DFT results

Formula & Space group & System & Theory & Remark & Result \\
\hline
1T-NiTe2 & P-3m1 & - & PET-OMat-S (machine-learned potential) & doubtful: it includes the strain energy of another functional's geometry & total energy with respect to the R3̄m structure -40.81 meV per atom \\
C₅H₅BO₄ & P2₁/c & +2.4% biaxial strain in the (001) plane & GW (G₀W₀@r2SCAN) & - & theoretical E_gap 5.45 eV \\